Computed values

Calculations on monoclinic Na3Pa2Te6Y (C2/m) with HSE06 yield a computed bandgap of 0.00 eV.

With HSE06, we obtain for trigonal CsF6NaSe (P312) a computed bandgap of 5.80 eV.

With HSE06, we obtain for tetragonal Bi2RhY (I4/mmm) a computed bandgap of 0.00 eV.

Calculations on TaGe2 (I4/mmm) with r2SCAN yield a computed bandgap of 0.00 eV. Measurements on TaGe2 (phase not stated) find a band gap of 0 eV (metallic, no gap).